DFT-r2SCAN gives AgAu2TeSe3I (Cm) (-1.5% uniaxial strain along [001]) a lowest q = 0 optical phonon frequency ν_opt (minus sign if imaginary) of 20.71 cm-1. DFT-PBEsol gives Zr2WIn intermetallic (P4/mmm) a lowest q = 0 optical phonon frequency ν_opt (minus sign if imaginary) of 119.3 cm-1, a ρph(300 K) in the ab plane of 26.93 uOhm cm, a c-axis electron-phonon resistivity at 300 K of 47.78 uOhm cm, a λ of 0.482 and an average distance an electron travels between collisions at 300 K of 5.264 nm.